We ran hybrid DFT (HSE06) on C on Zn's site in MgZnO2 (Pmc21) (an ordered alloy, with the pure elements as reservoirs) (remark: not checked against measurements) and found that its formation energy (EF = Eg/2) is 2.73 eV, its q minimizing the formation energy E_f(q) at EF = Eg/2 above the VBM is 2 e and its defect formation energy of the +2 charge state for EF at the valence band edge is -1.14 eV.
We ran DFT (r2SCAN) on the arsenic interstitial in rhombohedral LaAlO3 (R-3c) and found that its distance between As and its nearest neighbor O in the +3 charge state is 1.84 angstrom, its distance between As and its nearest neighbor O in the +1 charge state is 2.04 angstrom and its distance between As and its nearest neighbor O in the -1 charge state is 1.82 angstrom.
We ran LAK with a full core hole on r2SCAN geometries on an O atom (neighbours Ga at 1.89 Å (which has 5 O), Zn at 2.00 Å (4 O), In at 2.09 Å (6 O)) in amorphous In-Ga-Zn oxide (In:Ga:Zn = 3:1:1) (defect-free, quenched sample 6, 1 eV broadening, energy scale calibrated to ZnO's measured peak) (remark: such values missed their lab check; a learned potential made the glass) and found that its leading-edge position of the O K-edge XAS at σ_abs = 0.25 Mb is 531.62 eV, its spectral centroid Ec of the oxygen K-edge absorption in the range 528 to 548 eV is 538.30 eV, its X-ray absorption peak energy Ep (O K edge, 1st of 3 peaks) is 533.8 eV, its O K-edge NEXAFS peak energy (2nd peak out of 3) is 536.9 eV and its E_peak (O K-edge absorption, peak 3 of 3) is 543.8 eV.
When AlAs (F-43m) with S on 1.56% of the As sites (3.4×10²⁰ cm⁻³) (periodic array of neutral dopants, at the undoped r2SCAN lattice, no spin-orbit coupling) is calculated with TASK on r2SCAN geometries (remark: not checked against measurements), the free-electron-to-donor ratio n/ND is 1.